{"compound": "triclinic InMnAgTe3", "space_group": "P1", "system": "substitutional Se impurity at the Te site (next to 1 Ag, 1 In and 2 Mn), 1 in 18", "method": "r2SCAN+rVV10", "total spin moment per cell [μB]": 0.000, "maximum spin magnetic moment on a single atom [μB]": 4.463}
{"compound": "KTaO3", "space_group": "Pm-3m", "system": "Rh substituting for Ta, 1 in 8", "method": "LAK", "total spin moment per cell [μB]": 2, "maximum spin magnetic moment on a single atom [μB]": 0.937}
{"compound": "tetragonal VNa2KO4", "space_group": "I-42m", "system": "substitutional Hg impurity at the Na site, 1 in 8", "method": "r2SCAN+D3(BJ)-ATM", "total spin moment per cell [μB]": 1, "maximum spin magnetic moment on a single atom [μB]": 0.254}
{"compound": "rock-salt AlN", "system": "substitutional Cl impurity at the N site, 6.25% Cl", "method": "GGA-PBEsol", "remark": "doubtful: the moment doesn't fit the electron count, so bands are partly filled on this k-mesh", "total spin moment per cell [μB]": 0.980, "maximum spin magnetic moment on a single atom [μB]": 0.130}